First-principles data

At the r²SCAN+U level, Y$_2$MnCrO$_6$ in No. 14 shows a bulk over shear modulus of 2.13, a longitudinal sound speed of 7.43 km/s, a transverse sound speed of 4.00 km/s, a mean sound speed of 4.46 km/s, a Debye temperature of 595 K and a minimum lattice thermal conductivity of 1.7 W/(m K).

At the r2SCAN level, Sr2Au4GeSi3 in P-4m2 shows a bulk modulus of 91 GPa.

At the r2SCAN level, Mg$_6$Rh$_5$Pd in No. 65 shows a nearest neighbours (Mg–Rh) of 2.67 Å and a nearest neighbours (Mg–Pd) of 2.69 Å.

At the r²SCAN + SOC level, Be$_2$ICl$_3$ in No. 8 shows a valence spin splitting of 22 meV, a valence spin splitting coefficient α of 0.17 eV Å and a conduction spin splitting of 0.00 meV.

At the r2SCAN level, Ca$_3$Rh$_4$Sb$_4$ in No. 71 shows a states at the Fermi level per eV per atom of its element (Ca 3d) of 0.34, a states at the Fermi level per eV per atom of its element (Rh 4d) of 0.88, a states at the Fermi level per eV per atom of its element (Sb 5s) of 0.027 and a states at the Fermi level per eV per atom of its element (Sb 5p) of 0.54.

According to r²SCAN+U shifted to the HSE06 gap, βII-Li$_2$CoSiO$_4$ has a refractive index at long wavelengths of 1.68, an electronic permittivity of 2.83, a refractive index at 589 nm of 1.70, a birefringence at long wavelengths of 0.023, a birefringence at 589 nm of 0.026 and a Abbe number of 52.

According to r2SCAN, Y$_5$Nb$_2$O$_{12}$ in No. 12 has a net moment of 0.0 μB per atom.

According to r²SCAN+rVV10, CsAgPb$_2$Cl$_6$ in No. 1 has an energy above hull of 77 meV/atom, a cohesive energy of 3.23 eV/atom, a density of 4.66 g/cm³ and a formation energy with spin-orbit coupling of -1.364 eV/atom.